Crystal; Space group; Method; Result
Sr2Mg3Zn2; C2/m; r2SCAN meta-GGA; "⟨V_Bader⟩(Sr) 23.4 Å^3; ⟨V_Bader⟩(Mg) 17.4 Å^3; ⟨V_Bader⟩(Zn) 45.5 Å^3"
C18H20MnN4O6S2; P-1; r2SCAN+rVV10; "⟨V_Bader⟩(N) 14.8 Å^3; ⟨V_Bader⟩(H) 5.1 Å^3; ⟨V_Bader⟩(Mn) 9.7 Å^3; ⟨V_Bader⟩(C) 9.2 Å^3; ⟨V_Bader⟩(O) 16.9 Å^3; ⟨V_Bader⟩(S) 31.8 Å^3"
BaCu2As2 (barium copper arsenide); P4/mmm; r2SCAN meta-GGA; "⟨V_Bader⟩(Ba) 25.8 Å^3; ⟨V_Bader⟩(Cu) 14.8 Å^3; ⟨V_Bader⟩(As) 24.7 Å^3"
Ba5BiI5 (barium bismuth iodide); C2/m; r2SCAN+rVV10; "⟨V_Bader⟩(Ba) 31.4 Å^3; ⟨V_Bader⟩(Bi) 61.7 Å^3; ⟨V_Bader⟩(I) 55.9 Å^3"
Ba5Re3O15(NO3); P63cm; r2SCAN meta-GGA; "⟨V_Bader⟩(Ba) 23.7 Å^3; ⟨V_Bader⟩(Re) 10.4 Å^3; ⟨V_Bader⟩(N) 6.3 Å^3; ⟨V_Bader⟩(O) 14.9 Å^3"
Ni4PdCu4; I4/mmm; r2SCAN meta-GGA; "⟨V_Bader⟩(Ni) 11.0 Å^3; ⟨V_Bader⟩(Pd) 15.2 Å^3; ⟨V_Bader⟩(Cu) 11.0 Å^3"
La3SbS2; Immm; r2SCAN+rVV10; "⟨V_Bader⟩(La) 23.4 Å^3; ⟨V_Bader⟩(Sb) 40.7 Å^3; ⟨V_Bader⟩(S) 29.8 Å^3"
Hf2Mn; Cmcm; r2SCAN meta-GGA; "⟨V_Bader⟩(Hf) 20.1 Å^3; ⟨V_Bader⟩(Mn) 19.0 Å^3"
MnP-type FeAs; Pnma; r2SCAN meta-GGA; "⟨V_Bader⟩(Fe) 10.7 Å^3; ⟨V_Bader⟩(As) 17.3 Å^3"
KLiBeF4 (potassium lithium beryllium fluoride); P6_3; r2SCAN meta-GGA; "⟨V_Bader⟩(K) 19.7 Å^3; ⟨V_Bader⟩(Li) 2.9 Å^3; ⟨V_Bader⟩(Be) 1.3 Å^3; ⟨V_Bader⟩(F) 16.4 Å^3"
KAuI3 (potassium gold iodide); P2_1/c; r2SCAN+rVV10; "⟨V_Bader⟩(K) 22.9 Å^3; ⟨V_Bader⟩(Au) 24.4 Å^3; ⟨V_Bader⟩(I) 46.6 Å^3"
ZrTiMoO6 (zirconium titanium molybdenum oxide); Pc; r2SCAN+U; "⟨V_Bader⟩(Zr) 10.0 Å^3; ⟨V_Bader⟩(Ti) 6.9 Å^3; ⟨V_Bader⟩(Mo) 10.7 Å^3; ⟨V_Bader⟩(O) 12.9 Å^3"
Y5HfP6 (yttrium hafnium phosphide); C2/m; r2SCAN meta-GGA; "⟨V_Bader⟩(Y) 14.8 Å^3; ⟨V_Bader⟩(Hf) 14.0 Å^3; ⟨V_Bader⟩(P) 29.0 Å^3"
Cs2YZn3F12; R-3m; r2SCAN meta-GGA; "⟨V_Bader⟩(Cs) 38.7 Å^3; ⟨V_Bader⟩(Y) 12.4 Å^3; ⟨V_Bader⟩(Zn) 7.8 Å^3; ⟨V_Bader⟩(F) 15.3 Å^3"
Cs2ReOCl5; I4mm; r2SCAN+rVV10; "⟨V_Bader⟩(Cs) 35.7 Å^3; ⟨V_Bader⟩(Re) 12.4 Å^3; ⟨V_Bader⟩(O) 19.0 Å^3; ⟨V_Bader⟩(Cl) 29.9 Å^3"
Hf3RhO (hafnium rhodium oxide); Cmcm; r2SCAN meta-GGA; "⟨V_Bader⟩(Hf) 15.2 Å^3; ⟨V_Bader⟩(Rh) 24.9 Å^3; ⟨V_Bader⟩(O) 10.7 Å^3"
SrPtBi3; Pmn21; r2SCAN+rVV10; "⟨V_Bader⟩(Sr) 21.1 Å^3; ⟨V_Bader⟩(Pt) 27.4 Å^3; ⟨V_Bader⟩(Bi) 33.5 Å^3"
C21H21OP; R3; r2SCAN+rVV10; "⟨V_Bader⟩(C) 11.3 Å^3; ⟨V_Bader⟩(H) 6.5 Å^3; ⟨V_Bader⟩(P) 5.3 Å^3; ⟨V_Bader⟩(O) 22.1 Å^3"
C18H12; C2/c; r2SCAN+rVV10; "⟨V_Bader⟩(C) 10.8 Å^3; ⟨V_Bader⟩(H) 6.4 Å^3"
CmIn; P4/mmm; r2SCAN meta-GGA; "mean atomic basin volume of curium from Bader analysis 24.4 Å^3; ⟨V_Bader⟩(In) 30.2 Å^3"
MgTi5O10 (magnesium titanium oxide); P2_1/m; r2SCAN+U; "⟨V_Bader⟩(Mg) 4.7 Å^3; ⟨V_Bader⟩(Ti) 7.5 Å^3; ⟨V_Bader⟩(O) 14.3 Å^3"
Sr3Co2IrO9; C2; r2SCAN+U; "⟨V_Bader⟩(Sr) 15.7 Å^3; ⟨V_Bader⟩(Co) 7.3 Å^3; ⟨V_Bader⟩(Ir) 10.2 Å^3; ⟨V_Bader⟩(O) 12.1 Å^3"
AgSe2 (silver selenide); C2/m; r2SCAN+rVV10; "⟨V_Bader⟩(Ag) 18.2 Å^3; ⟨V_Bader⟩(Se) 25.6 Å^3"
Hf2ZrPtAu2Al3; Amm2; r2SCAN meta-GGA; "⟨V_Bader⟩(Hf) 14.2 Å^3; ⟨V_Bader⟩(Zr) 14.3 Å^3; ⟨V_Bader⟩(Pt) 33.5 Å^3; ⟨V_Bader⟩(Au) 30.5 Å^3; ⟨V_Bader⟩(Al) 8.2 Å^3"